{"formula": "PbMgSeTe", "sg": "R3m", "xc": "SevenNet-l3i5 (machine-learned potential)", "shear modulus (Hill average) [GPa]": 19.54, "Young's modulus (Hill average) [GPa]": 50.83, "elastic constant C11 [GPa]": 70.23, "elastic constant C12 [GPa]": 32.35, "elastic constant C13 [GPa]": 30.10, "elastic constant C33 [GPa]": 58.57}
{"formula": "SnPt₃SSe₇", "sg": "P3m1", "case": "under biaxial strain of +0.8% in the (0001) plane", "xc": "r2SCAN+rVV10", "calculated band gap [eV]": 0.00}